* Ge4STe3 (space group Pm), neutral Ge vacancy (next to 2 S and 2 Te), 32-atom cell: r²SCAN average outward relaxation of the first-neighbor shell around the defect 0.259 Å, largest displacement of a host atom 0.854 Å
* BaTe, (110) film, about 10 Å thick, with Cd for the outermost Ba: PBE0@PBE VBM depth below vacuum 6.58 eV
* TaWSe2Te2 (space group #156), substitutional As impurity at the Te site (As_{Te}) (next to 3 Ta), substituted fraction x = 1/8: DFT-LDA electronic density of states near the Fermi level (within about 0.4 eV) 0.444 states/eV per atom
* SnZnSe2 (space group #160), 2D slab, 1L nanosheet: r²SCAN+D3(BJ) ΔE_f -0.43 eV atom⁻¹
* ordered In0.25Al0.75N (space group #156), substitutional Zn impurity at the Al site (Zn_{Al}) (site 1 of 3), substituted fraction x = 1/12: GGA-PBEsol length of lattice vector a 3.208 Å, lattice parameter c 10.54 Å, average of the 4 shortest interatomic distances from the doping site 2.011 Å, ΔV/V (per-atom volumes) 0.816 %
* NaCrSe2 (space group #166), substitutional Pt impurity at the Cr site (Pt_{Cr}), Pt doping level: 14.3%: GGA-PBEsol length of lattice vector a 3.731 Å, lattice parameter c 20.27 Å, average of the 6 shortest interatomic distances from the doping site 2.542 Å, ΔV/V (per-atom volumes) 0.876 %
* IrCo3Ru2 (space group #164): GGA-PBEsol total magnetic moment per atom 0.77 Bohr magnetons per atom
* HfSnPtSe6 (space group P3m1), neutral Hf vacancy, 36-atom cell, from the pure elements: GGA-PBE (remark: doubtful: it includes the strain energy of another functional's geometry) formation energy E_f 6.55 eV